Computed values

SnNbS2Se2 in P3m1 | PBE+D3(BJ) (remark: doubtful) | density of states within about 0.4 eV of the Fermi level: 0.544 states/eV per atom
TaNbW2 in P2/m | SCAN | density of states within about 0.4 eV of the Fermi level: 0.660 states/eV per atom
SnCdO2 in P4mm, at 2 GPa | rev-vdW-DF2 (remark: doubtful: the average over energy may be far from the value at the Fermi level itself, and can even change the other way) | density of states within about 0.4 eV of the Fermi level: 0.307 states/eV per atom
RuCoAl2 in P4/mmm, P4/mmm configuration, 33% heteroatomic pairs | GGA-PBE | density of states within about 0.4 eV of the Fermi level: 0.554 states/eV per atom
GeC in Pm, +1% uniaxial strain along [100] | r²SCAN | density of states within about 0.4 eV of the Fermi level: 0.205 states/eV per atom | energy relative to the unstrained cell: 0.768 meV/atom | uniaxial stress, positive in tension: 2.150 GPa
Pt2CoIrSi8 in R3m | r2SCAN+rVV10 | density of states within about 0.4 eV of the Fermi level: 0.198 states/eV per atom
elemental bismuth in Fm-3m | r²SCAN | density of states within about 0.4 eV of the Fermi level: 0.717 states/eV per atom | energy relative to the Pm-3m structure: 230.5 meV/atom
ScNi6AsP3 in P-6m2 | LDA | density of states within about 0.4 eV of the Fermi level: 0.563 states/eV per atom
MoWAl2N4 in P3m1 | GGA-PBE | density of states within about 0.4 eV of the Fermi level: 0.584 states/eV per atom
Co4NiSi10 in C2/m, +1.6% strain along the [001] axis, no transverse cell relaxation | optB88-vdW | density of states within about 0.4 eV of the Fermi level: 0.299 states/eV per atom
TiZrTaNbS8 in P2/m | GGA-PBEsol | density of states within about 0.4 eV of the Fermi level: 0.398 states/eV per atom
Ti2Mo2Ge3Si5 in Amm2 | GGA-PBEsol | density of states within about 0.4 eV of the Fermi level: 0.451 states/eV per atom